DFT results

[r2SCAN on HSE06 geometries] diamond cubic Si (Fd-3m), B on Si's site next to interstitial Fe, charge 0, spin 3/2, about C3v symmetry, nucleus: Si with 4 Si at 2.35 to 2.36 Å, 4.62 Å from the atom with the most spin, mean of 3 alike: spin density integrated over the atom's Voronoi cell = 0.009 electrons